DFT results

- α-cristobalite SiO2(101) with 4.9 NH2 per nm², reaction aniline → NHPh* + H* (by N-H scission, opening one of the surface's Si-O bonds), 1.63 nm² cell: r²SCAN+rVV10 (remark: the slab has a lower form; the surface is metastable, as it has a lower form) Bader charge of the reacting O atom at the transition state -1.54 e, Bader charge of the reacting Si atom at the transition state 3.29 e, Bader charge of the reacting N atom at the transition state -1.45 e, Bader charge of the reacting H atom at the transition state 0.61 e